Computed values

2H-SnS2 (P-3m1) / DFT (LDA) / volume: 21.6 Å³ per atom
PtS (P42/mmc) / DFT (r2SCAN) (remark: doubtful: it includes the strain energy of another functional's geometry) / formation energy: -0.54 eV per atom [expt.: formation enthalpy = -19.86 kcal/mol (298 K)]
In3GaN4 (P3m1), neutral N vacancy (site 2 of 4), 32-atom cell / DFT (r2SCAN) (remark: doubtful) / net spin moment of the cell: 0.207 μB / largest spin moment on one atom: 0.017 μB
ordered HgS0.5Se0.5 (Pmc21, orthorhombic) / DFT (PBEsol) / lattice constant a: 4.248 Å / lattice constant b: 7.365 Å / lattice constant c: 6.945 Å / density: 7.829 g/cm³ / mean distance to the nearest neighbour: 2.577 Å / shortest distance between two atoms: 2.552 Å